Within DFT (r2SCAN), MgZn₂Cd₃O₆ [P3m1, trigonal] (remark: doubtful: it includes the strain energy of another functional's geometry) is found to have a mixing energy relative to MgZn₅O₆ and MgCd₅O₆ in the P3m1 structure of 34.46 meV/atom.